Computed values

formula & space group & case & theory & remark & result \\
\hline
Ag6InSb & I4/mmm & - & r²SCAN & - & volume 19.3 Å³/atom \\
TaNbMo2 & Pmmm & - & rSCAN & - & density of states within about 0.2 eV of the Fermi level 0.660 states/eV per atom; mean Fermi velocity 6.950 10⁵ m/s \\
RbLiGeF6 & P312 & - & r²SCAN & - & mean electron effective mass 0.69 m_e \\
Sn3SSeTe & C2/m & C2 order with 57% unlike pairs & BEEF-vdW & doubtful: it includes the strain energy of another functional's geometry & formation energy -0.38 eV/atom \\